Computed values

When the (110) surface of CsCl-type MgY is calculated with r²SCAN, the surface formation energy is 1.05 J/m^2.
When W3Se5S (C2/m) (temperature: 300) is calculated with Boltzmann equation in r2SCAN+rVV10, the average lattice thermal conductivity at 300 K from the Boltzmann transport equation with r2SCAN is 39.36 W/(m·K), the κ_lat along the lowest-conductivity axis (T = 300 K, BTE, r²SCAN) is 2.53 W/(m·K), the ratio of κL in the most conductive direction to that in the least conductive at 300 K (Boltzmann transport, r²SCAN) is 23.19, the mean ratio of phonon line width to phonon frequency at 300 K (DFT-BTE, r2SCAN) is 0.21 % and the off-diagonal share of the lattice thermal conductivity at 300 K from r2SCAN Boltzmann transport is 0.33 %.
We ran r²SCAN on Ce4Ge5Si2 (P2/m) (remark: the magnetic order is undecided) and found that its magnetic moment per atom is 0.00 μB/atom.
When Co2Y3B2N3 (I4/mmm) is calculated with r²SCAN, the mass per unit volume is 6.26 g/cm³, the signed distance to the hull of all other phases (positive above) is -3 meV atom⁻¹, the atomization energy per atom is 6.17 eV/atom and the N(EF) is 0.20 per eV per atom.
When BaRhBi (C2/m) is calculated with Meep, on r2SCAN, the photomask dense-line image contrast is 95.2 % and the mask ΔBF between two pitches is 8.2 nm.
We ran r²SCAN on Pr5GeSi2 (I4/mcm) (remark: 4f moments left out) and found that its magnetic moment per atom is 0.12 μB/atom.
We ran r²SCAN on the (40-1) surface of PdSiS3 (C2/m) and found that its surface formation energy is 0.04 J/m^2.
When FeTi4 (I4/m) is calculated with r²SCAN, the shear modulus of elasticity is 48 GPa and the tensile modulus is 126 GPa.
We ran r2SCAN+rVV10 on BiPr2Te (I41/amd) and found that its mass per unit volume is 7.61 g/cm³, its signed distance to the hull of all other phases (positive above) is -5 meV atom⁻¹ and its N(EF) is 0.43 per eV per atom.
We ran r2SCAN+rVV10 on the (10-11) surface of ordered Sn0.75Ge0.25Te (R3m) and found that its surface formation energy is 0.34 J/m^2.
We ran HSE06 with spin-orbit coupling on barium trisulfide (Aea2) and found that its n-region electron density-of-states mass mde is 1.73 m_e and its theoretical excess of the smallest direct bandgap over the fundamental bandgap is 0.00 eV.
When the (111) surface of yttrium tetraboride (P4/mbm) is calculated with r²SCAN, the surface formation energy is 2.09 J/m^2.
When Be4CdTe5 (I-4m2) is calculated with Kwant, on bands from HSE06 with spin-orbit coupling, the tunnel diode peak current density JP is -2.8 log₁₀ of A/cm², the zero-bias specific tunnel resistance is 1 log₁₀ of Ω cm² and the tunneling current density at 0.3 V reverse bias is -0.18 log₁₀ of A/cm².
When ordered GaSe0.75S0.25 (P21/m) (temperature: 600, bands: hse06, carriers: holes, doping: 19) is calculated with strained cells' stresses (r2SCAN+rVV10), the longitudinal modulus CL as entered in AMSET is 59 GPa.
We ran HSE on Pd4Rb3F12 (R-3m) and found that its theoretical Eg is 0.00 eV.
When AlInSrTe4 (P4/nbm) is calculated with r²SCAN, the shear modulus of elasticity is 14 GPa and the tensile modulus is 36 GPa.
When IrV2C (P63/mmc) is calculated with the Boltzmann equation for a metal (r2SCAN, scaled by Ziman's formula, with PBEsol's spin-orbit correction), the r2SCAN Ziman electron-phonon resistivity at 77 K, SOC-corrected where applicable is 2.48 μΩ-cm.
When defect chalcopyrite zinc gallium sulfide is calculated with HSE, the low-frequency dielectric constant is 8.3.
When ZnMoO4 (P2/c) is calculated with G0W0 from r2SCAN, the theoretical lowest direct QP bandgap (G0W0, before subtracting the exciton binding energy) is 3.62 eV.
When La2Sn2O7 (Fd-3m) is calculated with r²SCAN, the shear modulus of elasticity is 86 GPa and the tensile modulus is 221 GPa.
We ran r²SCAN on aluminate sodalite Al6Sr4O12S and found that its bulk modulus B0 is 89 GPa.
We ran r²SCAN on ziesite (copper divanadate) and found that its shear modulus of elasticity is 30 GPa and its tensile modulus is 81 GPa.
When Zn4O3Te (I-42m) is calculated with r²SCAN, the formation energy from the elements is -1.15 eV/atom.
When ThOTe (P4/nmm) is calculated with HSE, the formation energy from the elements is -2.81 eV/atom.